Formula	Symmetry	Case	Method	Surface energy [J/m²]
cubic ruthenium tetroxide(2 2 1)	-	-	DFT-r2SCAN	0.1
ZrMoO5	C2/c	(130) surface	DFT-r2SCAN	0.6
Cu2InSe2S	Cc	(110) surface	DFT-r2SCAN	0.5
HfTiN2	P4/mmm	(001) surface	r2SCAN+rVV10	1.9